[r2SCAN+rVV10] C12H16Cl2N2O (space group P-1): energy above hull (E_hull) = 188 meV atom⁻¹, cohesive energy per atom = 4.62 eV per atom, theoretical density = 1.42 g/cm^3